Ti3ZrSi3Ge in Pm, -1.2% biaxial strain in the (001) plane by DFT (r2SCAN) → lattice constant a 5.052 Å, lattice constant b 3.655 Å, lattice constant c 6.769 Å, density 5.205 g/cm³, mean distance to the nearest neighbour 2.515 Å, shortest distance from Zr to its first shell of neighbours 2.612 Å
rhombohedral TiBaO3 in R3m, +1% biaxial strain in the (0001) plane by revPBE → theoretical smallest direct gap 3.412 eV; vs expt.: unstrained TiBaO3 (P4mm): smallest direct gap = 3.05 eV (298 K, optical absorption)